Calculated properties

At the PBE level, β-Lu2Si2O7 (+3% biaxial strain in (001), no Poisson relaxation) shows an average of the two in-plane principal stresses (tension taken as positive) of 9.157 GPa. According to PW91, CaF2-type CoSi2 (biaxially strained by +1.2% in the (001) plane) (remark: doubtful) has an average of the two in-plane principal stresses (tension taken as positive) of 2.179 GPa. According to PBEsol, Ge2N2O (Cmc21) (-3.6% biaxial strain in (100), no Poisson relaxation) has an average of the two in-plane principal stresses (tension taken as positive) of -6.640 GPa. At the PBEsol level, CdZn9 intermetallic (Amm2) (biaxially strained by -0.75% in the (001) plane) shows an average of the two in-plane principal stresses (tension taken as positive) of -0.687 GPa.